Simulation summary

The reaction SiH3Cl(g) → SiH2Cl* + H* (dissociative adsorption) at the two atoms of one dimer (bare Ge and bare Ge) on otherwise Cl-covered Ge(001) with a (2×1) reconstruction (A = 2.56 nm² per surface cell) was studied in r2SCAN+rVV10, where its length of the new Si-Ge bond in the product equals 2.40 Å and its length of the new H-Ge bond in the product equals 1.53 Å.